With rev-vdW-DF2, we obtain for the elementary step SiCl3OC(CH3)(CHC(CH3)(O))* → SiCl2OC(CH3)(CHC(CH3)(O))* + Cl* over the Co/Si-terminated CoSi(100) slab (remark: this method missed its lab check; a lower, chelated state may have been missed) a forward barrier Ea,fwd, referenced to the adsorbed reactant of 0.65 eV.
Calculations on HfCl4 adsorbed on bare (111) face of rhodium (0.99 nm² of surface per supercell) with transition-state theory on r2SCAN+rVV10 (remark: r2SCAN+rVV10's magnetism here may be an artefact) yield an Ea(molecular desorption, 250 °C) in the Arrhenius rate law of 2.57 eV, a log10 of the desorption prefactor of the molecularly adsorbed species in s⁻¹ at 250 °C of 17.1, a log10 of the rate constant for non-dissociative desorption in s⁻¹ at 150 °C of -13.5, a log10 of the rate constant for non-dissociative desorption in s⁻¹ at 250 °C of -7.7, a log10 of the rate constant for non-dissociative desorption in s⁻¹ at 350 °C of -3.7 and a log10 of the rate constant for non-dissociative desorption in s⁻¹ at 450 °C of -0.9.
With LAK on r2SCAN geometries, we obtain for an O atom (bonded to 1 Ga and 2 Zn; 3.42 Å from the defect) at an O vacancy (charge 0; the missing O was bonded to 1 Ga and 3 Zn; nearest metals Ga at 1.6 Å, Zn at 1.8 Å, Zn at 2.5 Å, Zn at 2.7 Å and Ga at 3.6 Å) in amorphous GaZnO_x (Ga/Zn = 1/1) (remark: such values missed their lab check; a learned potential made the glass; the sign means little, as η is near 1) a C_Q(¹⁷O) of -3.28 MHz.
With LAK on r2SCAN geometries, we obtain for an O atom (neighbours Ga at 1.87 Å (which has 4 O), Ga at 1.88 Å (5 O), Zn at 1.99 Å (4 O); 2.63 Å from the defect) at interstitial H (charge 0; as H on metal; nearest metals Zn at 1.8 Å, Zn at 1.9 Å, Ga at 2.5 Å, Zn at 2.8 Å and Ga at 3.2 Å) in amorphous phase of InGaZnO4 (3 K/ps quench) (remark: a learned potential made the glass; the structure isn't a minimum in HSE06; this form is never the stable one in HSE06) a spin-up minus spin-down s-electron count in the atomic PAW sphere of 0.003 electrons and a np↑ − np↓ within the atomic PAW sphere of 0.059 electrons.
With HSE06 on r2SCAN+rVV10 geometries, we obtain for Lu/Ta co-doped tetragonal HfO2 (P42/nmc) with 12.5% Lu and 12.5% Ta on the cation sites (unstressed, disorder represented by a single Hf24Lu4Ta4O64 quasirandom cell) (remark: not checked against measurements) a computed band gap (counting any defect levels) of 5.4 eV.
With RPBE//rev-vdW-DF2, we obtain for the reaction RuO(dmbd)* → Ru(dmbd)* + O* on Ru(10-11) (dmbd: 2,3-dimethylbutadiene) (remark: the barrier may be far too high, as the path may not begin at the reactant's lowest pose; the top lies below the separated reactants or products) a forward barrier Ea,fwd, referenced to the adsorbed reactant of -0.12 eV.
Calculations on Sc/Ta co-doped tetragonal HfO2 (P42/nmc) with 3.12% Sc and 3.12% Ta on the cation sites (unstressed, disorder represented by a single Hf30ScTaO64 quasirandom cell) with HSE06 (remark: not checked against measurements; the tetragonal cell is distorted, and is tetragonal only on average) yield a computed band gap (counting any defect levels) of 5.6 eV.
With transition-state theory on HSE06-D3(BJ)//r2SCAN+rVV10 (no better than guessing on published processes), we obtain for the initial uptake of HfCl4 with no inhibitor on amorphous Si3N4 with 4.3 NH2 and 4.3 NH per 100 Å² versus amorphous SiO2 with 4.1 OH per 100 Å² (precursor partial pressure 10 Pa) (remark: r2SCAN+rVV10 missed its lab check on sticking probabilities; first steps on ideal surfaces, not a film's selectivity; one patch of a glass that a learned potential made; the slab has a lower form; this approach missed its lab check on selectivity; uptake on Si3N4 may be too high) a log10 of the uptake rate ratio of Si3N4 to SiO2 at 150 °C of 0.0, a log10 of the uptake rate ratio of Si3N4 to SiO2 at 250 °C of 0.0 and a log10 of the uptake rate ratio of Si3N4 to SiO2 at 350 °C of 0.0.
With r2SCAN, we obtain for fcc Al(111) with one adsorbed Si atom per cell (111 Å² surface cell) an average Al-Si bonding distance, added atoms to substrate atoms of 2.47 Å.
With ωB97X-D3(BJ), we obtain for gaseous AlMe2(acac)⁻ (doublet, anion of: (acetylacetonato)dimethylaluminium) a q_Hirshfeld(Al) of 0.52 e, a Hirshfeld charge per methyl ligand of -0.32 e, a net Hirshfeld charge on the acetylacetonato ligand of -0.88 e, an integrated spin density on the Al atom (Hirshfeld partitioning) of 0.02, a Hirshfeld spin population ρ_spin of each coordinated methyl group of 0 and a Hirshfeld spin population on the acetylacetonato ligand of 0.97.
With r2SCAN+rVV10//rev-vdW-DF2, we obtain for the reaction SiBr2N(CH3)2* → N(CH3)2* + SiBr2* on Si-terminated ZrSi2(021) (axes c < a < b) (remark: the same calculation in rev-vdW-DF2 missed its lab check) a forward barrier Ea,fwd, referenced to the adsorbed reactant of 0.67 eV.
Calculations on gaseous NiS⁻ (anion of: nickel monosulfide) with ωB97M-V//ωB97X-D3(BJ) (remark: a ground state's spin is unsure) yield a ground-state 2S + 1 value of 2.